Calculated properties

Compound	System	Theory	Remark	Total ionization cross section at an incident electron energy of 8 eV [Å²]	Total ionization cross section at an incident electron energy of 10 eV [Å²]	Total ionization cross section at an incident electron energy of 12 eV [Å²]	Total ionization cross section at an incident electron energy of 15 eV [Å²]	Total ionization cross section at an incident electron energy of 20 eV [Å²]	Total ionization cross section at an incident electron energy of 30 eV [Å²]
gaseous Sr(C5Me5)2	name: bis(pentamethylcyclopentadienyl)strontium	binary-encounter-Bethe (BEB) theory on Hartree-Fock orbitals with an ωB97M-V threshold	not checked against measurements	0.919	3.32	5.38	9.71	20.9	36.9